Simulation summary

According to r2SCAN+U+rVV10, monoclinic MnSO3·3H2O has a nearest-neighbour bond length d(H–O) of 0.98 Å, a nearest-neighbour bond length d(S–O) of 1.53 Å and a nearest-neighbour bond length d(Mn–O) of 2.14 Å. At the r2SCAN level, La3Ag2In9 in Immm, no. 71 shows a closest In–In contact distance of 2.85 Å, a nearest-neighbour bond length d(Ag–In) of 2.86 Å, a nearest-neighbour bond length d(La–Ag) of 3.42 Å and a nearest-neighbour bond length d(La–In) of 3.43 Å.